| Compound | Space group | System | Method | Remark | Dopant donor level below the conduction-band bottom [eV] | Defect's deepest level, from the nearer band edge [eV] |
|---|---|---|---|---|---|---|
| SrTaO₂N (strontium tantalum oxynitride) | P2₁2₁2₁ | F on the O site | a hydrogen-like model (on r2SCAN's band mass) | a hydrogen-like estimate | 0.00 | 0.00 |
| ordered Hg₀.₅Cd₀.₂₅Zn₀.₂₅Se | I4̄ | Br on the Se site | a hydrogen-like model (on r2SCAN+rVV10's band mass) | a hydrogen-like estimate | 0.00 | 0.00 |
| ilmenite-type sodium niobium oxide | R3̄ | F on the O site | r2SCAN, against HSE06's band edges | - | 1.43 | 1.43 |
| Cs3KAu4 | P4/mmm | Ca on K's site | a hydrogen-like model (on r2SCAN+rVV10's band mass) | a hydrogen-like estimate | 0.05 | 0.05 |
| CdInAlGeP₄ | Pc | Si on the Al site | r2SCAN, against HSE06's band edges | - | 0.17 | 0.17 |
| LiCu₃Cd₆Ga₄S₁₄ | C2 | In on the Cd site | a hydrogen-like model (on r2SCAN's band mass) | a hydrogen-like estimate | 0.03 | 0.03 |